Computed values

SevenNet-l3i5 (machine-learned potential) run on Ni6GeSi2 [P-6] (remark: doubtful: it relaxed to a cell whose proportions differ from the given one's by over 8%) finished: bulk modulus K = 168 GPa
rVV10 run on HfPt2S5Se [P3m1] finished: bulk modulus K = 48 GPa
PET-OMat-S (machine-learned potential) run on Zr2TiNi [P4/mmm] finished: bulk modulus K = 112 GPa
DFT-PBEsol run on calcium aluminum fluoride Ca2AlF8 [No. 12] finished: bulk modulus K = 72 GPa